Crystal; Space group; System; Method; Remark; Electron work function [eV]
Ga2In2S3Se; -; substitutional germanium impurity at the gallium site (GeGa) (next to 1 In and 3 S) in a sheet, 12.5% Ge doping; LDA; doubtful; 5.01
(1 0 0)-oriented GeIn2Pd5 surface; Pbam; d_slab = 5.6 Å; rev-vdW-DF2; -; 4.68
Nb3Pd2; I4/mmm; (101) surface, 5.5 Å film; HSE06; -; 4.24
FeCoNi2; P-3m1; (10-10) surface, 6.4 Å film; HISS; -; 4.42
Bi3Ca2In2; -; thin (001)-oriented layer, approximately 10 Å in thickness, {0001}-oriented with respect to the parent hexagonal axes; PBEsol; -; 4.11
titanium digermanide (TiGe2); -; thin (0001)-oriented layer, film thickness ~11 Å; HSE06; -; 4.04
BaSrIn; -; (110) film, about 14 Å thick, with Ca for the outermost Ba; PBEsol; -; 2.91
(10-10)-oriented GaInNi4Zr2 surface; P-3m1; d_slab = 7.2 Å; PBEsol; -; 3.91